RbTmO2 (10-14) (R-3m)/GaSe (0001) (P-6m2) / r²SCAN+rVV10 / ideal work of separation (W_sep) 0.29 J/m2 / minimum distance across the interface d_min 3.42 Å / dipole-induced potential shift at the interface -0.51 eV
HoAs (100) (Fm-3m)/BAs (110) (F-43m) / r²SCAN+rVV10 / minimum distance across the interface d_min 2.22 Å / dipole-induced potential shift at the interface -0.92 eV
Nb (110) on LaAlO3 (10−14) (rhombohedral perovskite structure) / r²SCAN+rVV10 with HSE06 band edges / electron Schottky barrier 1.02 eV
AuCu3/α-Ga2O3 (11-20) interface / r2SCAN / γ_int 2.02 J/m2
LaAlO3 (110) (Pm-3m)/SiO2 (10-10) (P3_221) stack / r²SCAN+rVV10 with HSE06 band edges / valence band step from SiO2 to LaAlO3 1.81 eV / conduction band step from SiO2 to LaAlO3 -1.18 eV [expt.: the interface of SiO2 with LaAlO3: valence band offset 2.5 eV (LaAlO3's edge is the higher)]
Nb3Te on α-Ga2O3(11-20) / r2SCAN / γ_int -1.82 J/m2
Zn (0001) on Nb2O5 (111) (B-type pentoxide structure) / r²SCAN+rVV10 with HSE06 band edges / electron Schottky barrier 0.52 eV
BaPd (111) (Cmcm)/MoO3 (100) (Pnma) / r²SCAN+rVV10 / minimum distance across the interface d_min 2.13 Å / dipole-induced potential shift at the interface -3.84 eV